Calculated properties

| compound | symmetry | system | functional | density of states within about 0.4 eV of the Fermi energy [states/eV per atom] | spin polarization ratio near the Fermi energy [%] | total spin magnetic moment of the cell [μB] | largest atomic spin magnetic moment [μB] |
|---|---|---|---|---|---|---|---|
| ZrNi3S3 | R-3 | Al substituting for Ni, 1 in 12 | r2SCAN meta-GGA | 0.496 | -17.64 | 2.307 | 0.454 |